Computed values

harmonic transition-state theory on RPBE//rev-vdW-DF2 predicts that the reaction Ru(dmbd)(CO)3* → Ru(dmbd)(CO)2* + CO* on Ru(10-15) (dmbd: 2,3-dimethylbutadiene) (remark: an earlier saddle may be higher; it probably has a faster way to split) has a base-10 logarithm of the forward reaction rate constant in s⁻¹ at 200 °C of 10.0, a base-10 logarithm of the forward reaction rate constant in s⁻¹ at 300 °C of 10.4, a base-10 logarithm of the forward reaction rate constant in s⁻¹ at 400 °C of 10.6 and a log10 of the reactive sticking probability at 300 °C of 0.0.
harmonic transition-state theory on optB88-vdW//rev-vdW-DF2 gives the reaction Ru(Me-amd)2(CO)2* → Ru(Me-amd)(CO)2* + Me-amd* on Al-terminated RuAl(100) precovered with 1.9 CH3CH(CH2)CH3 per nm² (1.61 nm² cell, Me-amd: N,N'-dimethylacetamidinate) (remark: the same calculation in rev-vdW-DF2 missed its lab check on clean surfaces' barriers; the barrier may be far too high, as the path may not begin at the reactant's lowest pose; DFT didn't follow the whole path; may be too fast, as any rise to the separated fragments isn't counted) a base-10 logarithm of the forward reaction rate constant in s⁻¹ at 200 °C of 2.2, a base-10 logarithm of the forward reaction rate constant in s⁻¹ at 300 °C of 4.0, a base-10 logarithm of the forward reaction rate constant in s⁻¹ at 400 °C of 5.2 and a log10 of the reactive sticking coefficient at 300 °C, neglecting site blocking by the layer of 0.0.
harmonic transition-state theory on optB88-vdW//rev-vdW-DF2 predicts that the surface reaction Si3H8(ads) → SiH3SiH2SiH2(ads) + H(ads) on Ni/Si-terminated NiSi(111) initially covered with CH2CHCH2 at 1.7 per nm² (1.16 nm² of surface per periodic cell) (remark: the same calculation in rev-vdW-DF2 missed its lab check on clean surfaces' barriers; the saddle has no imaginary mode on a rigid slab; the saddle is mainly another motion than the bond's breaking) has a base-10 logarithm of the forward reaction rate constant in s⁻¹ at 200 °C of 10.6, a base-10 logarithm of the forward reaction rate constant in s⁻¹ at 300 °C of 10.9, a base-10 logarithm of the forward reaction rate constant in s⁻¹ at 400 °C of 11.1 and a log10(k_rev/s⁻¹) at 300 °C, per site at unit coverages of 1.3.
harmonic transition-state theory on optB88-vdW//rev-vdW-DF2 gives the elementary step CH3C(O)CHC(CH2)O* → CH3C(O)CHCCH2* + O* on the Si-precovered (15.3 per nm²) Si-terminated IrSi(011) surface, axes b < a < c (1.57 nm² of surface per periodic cell) (remark: the same calculation in rev-vdW-DF2 missed its lab check on clean surfaces' barriers; the surface itself rearranges; an adsorbed state may be short-lived; the barrier may be too high, as the path starts above the reactants' lowest state; the layer is metastable) a base-10 logarithm of the forward reaction rate constant in s⁻¹ at 200 °C of 2.2, a base-10 logarithm of the forward reaction rate constant in s⁻¹ at 300 °C of 4.2 and a base-10 logarithm of the forward reaction rate constant in s⁻¹ at 400 °C of 5.6.
harmonic transition-state theory on r2SCAN+rVV10//rev-vdW-DF2 gives the reaction Ti(N(CH3)2)2Cl2* + H* → Ti(N(CH3)2)2Cl* + HCl* on Al-terminated γ-TiAl(110) precovered with 6.6 H per nm² (1.37 nm² cell) (remark: the same calculation in rev-vdW-DF2 missed its lab check on clean surfaces' barriers; the energy of spin polarization is rev-vdW-DF2's; the layer rearranges into a lower form than its reference; the layer has a lower arrangement that the search missed; only an estimate, as no saddle converged; the slab's lower magnetic state isn't used; may be too fast, as any rise to the separated fragments isn't counted) a base-10 logarithm of the per-site forward rate constant in s⁻¹ at 200 °C and unit coverages of -9.5, a base-10 logarithm of the per-site forward rate constant in s⁻¹ at 300 °C and unit coverages of -5.4 and a base-10 logarithm of the per-site forward rate constant in s⁻¹ at 400 °C and unit coverages of -2.6.
harmonic transition-state theory on r2SCAN+rVV10//rev-vdW-DF2 predicts that the reaction MeCpH* → (MeCp)* + H* on Si-terminated ZrSi2(021) (axes c < a < b) (MeCpH: 1-methylcyclopentadiene) (remark: the same calculation in rev-vdW-DF2 missed its lab check on barriers) has a base-10 logarithm of the forward reaction rate constant in s⁻¹ at 200 °C of 6.4, a base-10 logarithm of the forward reaction rate constant in s⁻¹ at 300 °C of 7.7, a base-10 logarithm of the forward reaction rate constant in s⁻¹ at 400 °C of 8.7, a log10(k_rev/s⁻¹) at 300 °C, per site at unit coverages of 4.8 and a log10 of the reactive sticking probability at 300 °C of 0.0.
harmonic transition-state theory on optB88-vdW//rev-vdW-DF2 predicts that the reaction H2* → 2 H* on Co/Si-terminated CoSi(100) precovered with 13.7 Si per nm² (1.17 nm² of surface per periodic cell) (remark: the same calculation in rev-vdW-DF2 missed its lab check on clean surfaces' barriers) has a base-10 logarithm of the forward reaction rate constant in s⁻¹ at 200 °C of 2.9, a base-10 logarithm of the forward reaction rate constant in s⁻¹ at 300 °C of 4.0, a base-10 logarithm of the forward reaction rate constant in s⁻¹ at 400 °C of 4.7, a log10(k_rev/s⁻¹) at 300 °C, per site at unit coverages of -0.7 and a log10 of the reactive sticking probability at 300 °C of -7.1.
harmonic transition-state theory on rev-vdW-DF2 predicts that the reaction step from WF6* and Si(CH3)3* to WF5* and SiF(CH3)3* on the W(110) facet (remark: this method missed its lab check on barriers; an adsorbed state has a lower form, perhaps behind a barrier; the path may rise further; a lower path, on which other bonds change too, may exist; only an estimate, as no saddle converged; further bonds break past the saddle) has a base-10 logarithm of the per-site forward rate constant in s⁻¹ at 200 °C and unit coverages of 6.1, a base-10 logarithm of the per-site forward rate constant in s⁻¹ at 300 °C and unit coverages of 7.3 and a base-10 logarithm of the per-site forward rate constant in s⁻¹ at 400 °C and unit coverages of 8.2.